Simulation summary

Q: What does HSE06 hybrid DFT give for CdPaF6 [Fm-3m]?
A: The calculated band gap E_g is 2.83 eV.

Task: estimate the HSE06 hybrid DFT result for Na6O6Se [R-3].
Answer: calculated band gap E_g 3.05 eV